{"compound": "RbMgAsBr5Cl", "space_group": "P1", "method": "BEEF-vdW", "me* [m₀]": 1.38}
{"compound": "K2Pt3Se4", "space_group": "Fmmm", "method": "vdW-DF-cx", "me* [m₀]": 0.54}
{"compound": "Sr3Al2MoO9", "space_group": "P-3m1", "method": "DFT (PBEsol)", "me* [m₀]": 0.92}
{"compound": "VIrSn", "space_group": "F-43m", "method": "DFT (PBEsol)", "me* [m₀]": 0.38}